Computed values

Formula & Symmetry & Case & Method & Remark & Result \\
\hline
tetragonal ordered Ta$_{0.5}$Nb$_{0.5}$C(110) slab & P4/mmm & slab thickness = 4.5 Å & optB88-vdW & doubtful: it includes the strain energy of another functional's geometry & surface energy σ 2.0 J/m2 \\
monoclinic ordered Ge$_{0.25}$Si$_{0.75}$(010) slab & P2$_{1}$/m & H-capped slab of thickness 3.9 Å & DFT-HSE06 & - & E$_{vac}$ − E$_{VBM}$ 6.1 eV \\